Computed values

When Ni interstitial at the As core of the perfect 60° dislocation in GaAs (gallium arsenide) in #216 (Burgers vector 1/2⟨110⟩, line along ⟨110⟩, glide plane (111), core structure: glide set, with a 5/7 ring and a single period, one defect per 16.0 Å of line) is calculated with DFT (r2SCAN) (remark: this method missed its lab check in Si), the defect–dislocation binding energy at EF = EV + 0.16 eV, positive for attraction is 1.31 eV and the defect–dislocation binding energy at EF = EV + 0.72 eV, positive for attraction is 1.22 eV.